With r2SCAN ΔSCF on r2SCAN+rVV10 geometries, we obtain for a surface W atom (bonded to H and 10 W; level with the adsorbate-free surface's top heavy atom; one of 2 alike) beside the adsorbed product of the step N2H4 → NHNH2* + H* (N2H4 dissociates at a bond to H) on clean (110) surface of tungsten (coverage 0.88 per nm²) (remark: its lab check passed, but had no case like this; the product may have lower forms) a W 4f7/2 core-level binding energy relative to E<sub>F</sub> (calibrated against one experimental peak) of 31.16 eV, a W 4f7/2 core-level shift with respect to the substrate line of -0.23 eV, a ΔBE_initial(W 4f7/2) vs. substrate peak of -0.04 eV and a W 4f7/2 XPS shift due to final-state effects, measured from the substrate's own peak of -0.19 eV. Calculations on a W atom (in C2H5Cl3W; bonded to C and 3 Cl, and to O of the surface) of the adsorbed product of the step O-WCl4* + BEt3 → O-WEtCl3* + BEt2Cl (earlier: WCl5 binds at O-H and loses Cl as HCl) on α-cristobalite SiO<sub>2</sub>(101) surface with 4.9 single silanol groups per nm² (coverage 0.61 per nm²) with HSE06 ΔSCF on r2SCAN+rVV10 geometries (remark: its lab check passed, but had no case like this; its calibration, in a metal, may not carry over; the product may have lower forms; about the mean of a spin-split line; less sure for a transition metal in a compound) yield a binding energy E<sub>b</sub> of the tungsten 4f7/2 level with respect to the vacuum level of the surface without adsorbates (calibrated to one measured line) of 41.01 eV.